DFT results

Compound, Space group, System, Functional, Remark, Result
TaS2, R-3m, "Al substituting for Ta, 1 in 8", PET-MAD-S 1.6 (machine-learned potential), doubtful: it includes the strain energy of another functional's geometry, substitutional energy 0.51 eV
GaAg₂SrGe (100), I4mm, d_slab = 4.5 Å, PBEsol+D3(BJ), -, vacuum work function 3.71 eV
Ir₃Na₃Cs₆O₂Cl₁₆, P1, middle one of the dopant pairs, optPBE-vdW, doubtful, calculated widest DOS gap near the Fermi level E_F 0.855 eV
stannite CdAg₂GeSe₄, -, "Ni incorporated on the Ag sublattice, substituted fraction x = 1/10", r2SCAN, -, cell parameter a 5.884 Å; c lattice constant 12.03 Å; average distance from the impurity site to the 4 nearest atoms 2.376 Å; ΔV_atom/V_atom -1.562 %